Computed values

WHfN2 (#187) (at a pressure of 4 GPa) was studied in DFT-r2SCAN, where its ΔV/V equals -1.261 %. Within DFT-PBE, Sn2NiCu3Ag2 (#160) (at a pressure of 4.5 GPa) is found to have a ΔV/V of -4.037 %.